DFT results

| formula | symmetry | case | functional | result | lab value |
|---|---|---|---|---|---|
| rhombohedral NaAsF6 | R-3, No. 148 | - | r2SCAN | electronic permittivity by r2SCAN 1.85 | - |
| BaNiSn3(103) | I4mm, No. 107 | no spin | r2SCAN | surface energy 0.71 J/m² | - |
| Sr3SbBO3 | P6_3/mmc, No. 194 | - | r2SCAN | hole mass in the lightest direction 3.08 mₑ; hole mass in the heaviest direction 4.90 mₑ; density-of-states mass of the holes 6.86 mₑ; holes' distance to the next band at their edge 0.00 eV; holes' least distance to the next band, among the states near their edge 0.00 eV; distance from the holes' edge to the other spin's 0.00 eV | - |
| SiHCl2I | - | - | Our DFT code (rVV10) | lattice energy 66.1 kJ/mol; molar volume 80.8 cm³/mol; density 2.81 g/cm³ | - |
| BAs doped to 10^19.6 cm⁻³ with beryllium, grown at 900 °C in 10^−1 bar of hydrogen with the anion chemical potential a fraction 0.5 of the way from the anion-poor to the anion-rich limit, and subsequently annealed at 700 °C | - | - | Our DFT code (r²SCAN) | log10 of the holes per cm³ 19.60; acceptor level 0.0464 eV; log10 of the solubility per cm³ 19.52; supersaturation 0.0370 eV | - |
| Li3AgCl4 | Cm | - | r2SCAN | density 2.27 g/cm³; energy above competing phases 54 meV/atom | - |
| MgBH2F2(BF4) | P1, No. 1 | - | r2SCAN | energy of formation -2.48 eV per atom | - |
| HoOsSi | Pnma, No. 62 | - | r2SCAN | energy of formation -0.77 eV per atom | - |
| 20 µm thick 3C-SiC layer doped at 4 × 10¹⁵ cm⁻³ | - | - | PBE bands corrected to HSE06 with PBE electron-phonon scattering, in an energy-diffusion equation | field at which electrons ionise 10⁴ times per cm 1.27 MV/cm | - |
| La2CeO5 | R-3m, No. 166 | - | r2SCAN | energy of formation -3.69 eV per atom | - |
| Tl(BF4)F2 | P2_1, No. 4 | gap: HSE06, wavelength: 589, thickness: 500 | r²SCAN with spin-orbit coupling, by independent particles and with the shift to HSE06's gap, at 589 nm | refractive index at 589 nm, if that lies below the direct gap with spin-orbit coupling 1.58; birefringence at 589 nm, if that lies below the direct gap with spin-orbit coupling 0.070 | - |
| rock-salt SnAs | Fm-3m | compare: structure | LDA against the same structure | energy in LDA above the lower structure in its try's report -57 meV per atom | - |
| PrRh3B2 | P6/mmm, No. 191 | - | r2SCAN | energy of formation -0.71 eV per atom | - |
| BiScO4 | P2/c, No. 13 | - | r2SCAN | volume 12.6 Å³ per atom | - |
| HO–Si–Si(O)–Br dimers at +1% strain | - | - | r²SCAN ΔSCF with a full core hole | Si 2p shift of the right atom 1.19 eV | - |
| X2-Sc2SiO5 | - | - | r2SCAN | density 3.51 g/cm³; energy above competing phases 15 meV/atom; cohesive energy 6.92 eV/atom | density 3.49 g/cm³ |
| Hg4In3Ga5S16(110) | I-4, No. 82 | - | band alignment in G0W0 (on r²SCAN's bands) | ionisation energy by G0W0 7.95 eV; electron affinity by G0W0 at the most stable face 5.18 eV | - |
| 800 °C-grown Si with 10^20.12/cm³ B doping and 10^19.1/cm³ Sb co-doping | - | - | VASP (PBEsol) | log10 of the holes per cm³ 20.08; log10 of the compensating charge per cm³ 18.43; log10 of the solubility per cm³ 19.55; supersaturation 0.190 eV | - |
| CuBSeS | Pna2_1, No. 33 | - | r2SCAN | density 4.99 g/cm³; energy above competing phases 42 meV/atom; cohesive energy 4.19 eV/atom | - |
| CaSiSe3 | C2/c, No. 15 | - | r²SCAN+rVV10 | net moment 0.00 μB per atom | - |
| Na3CuF4 | P-3m1, No. 164 | - | r2SCAN | net moment 0.00 μB per atom | - |
| crystal of MoS2 grown at anion share 0.7 and a temperature of 700 °C, with niobium doping of 10^20.3 per cm³ | - | - | HSE06 with charged-cell correction | acceptor level 0.167 eV | - |
| BaIn2Te4 | Cccm | - | r²SCAN+rVV10 | volume 37.8 Å³ per atom | - |
| delta-YH2 | - | - | PBE | energy of formation -0.71 eV per atom | formation enthalpy -221.8 kJ/mol (cubic, 298 K) |